Within PBE linear response, Monte Carlo, Mn6Pd6Ge5 in P-62m (transition: Curie) is found to have a TC (linear response) of 523 K.

As measured, MnNiSi (Pnma) has a Curie temperature of 616 K (orthorhombic Co2P type, powder, Faraday method). Within r2SCAN linear response, Monte Carlo, MnNiSi in Pnma, orthorhombic (transition: Curie) is found to have a TC (linear response) of 862 K.